DFT results

Crystal, System, Functional, Remark, Result
amorphous InGaZnO4 quenched at 3 K/ps, "In atom (neighbours O at 2.05, 2.09, 2.13 and 2.26 Å; nearest metal Ga at 3.19 Å; 2.76 Å from the defect) at an O vacancy (charge +2; the missing O was bonded to 1 In and 2 Ga; nearest metals Ga at 2.4 Å, Zn at 2.7 Å, Ga at 2.7 Å, In at 2.8 Å and Zn at 2.8 Å)", HSE06 on r²SCAN geometries, "such values missed their lab check, which had only other elements; a learned potential made the glass; the sign means little, as η is near 1", ¹¹⁵In quadrupolar coupling constant C_Q 293 MHz; quadrupole asymmetry parameter η 0.99
amorphous In-Ga-Zn-O (In:Ga:Zn = 4:2:3), "In atom (bonded to 5 O at 2.05 to 2.23 Å), quenched sample no. 4, free of defects", r²SCAN with semicore states, "such values missed their lab check, which had only other elements; a learned potential made the glass", ¹¹⁵In quadrupolar coupling constant C_Q -300 MHz